Simulation summary

Within LDA, RhTeBr (space group C2/m) is found to have a calculated energy band gap of 0.41 eV. TaNb3As4Se4 (space group C2) (at 10 GPa) was studied in r²SCAN, where its average DOS within approximately ±0.4 eV of the Fermi level equals 0.548 states/eV per atom.